First-principles data

crystal  space group  system  method  remark  total energy with respect to the P-3m1 configuration with 33% unlike-atom pairs [meV per atom]
In2AlP3  P-3m1  ordered P3m1 structure with 17% unlike-atom pairs  DFT-LDA  doubtful: it includes the strain energy of another functional's geometry  4.285
Ga3Te2S  P3m1  P3m1 order with 33% unlike pairs  DFT-LDA  doubtful: it includes the strain energy of another functional's geometry  0.222
ZrTi2N3  P-3m1  ordered P-3m1 structure with 17% unlike-atom pairs  PET-OMat-S (machine-learned potential)  -  -1.153
TiTaNbC3  P3m1  -  TPSS  doubtful: it includes the strain energy of another functional's geometry  -0.571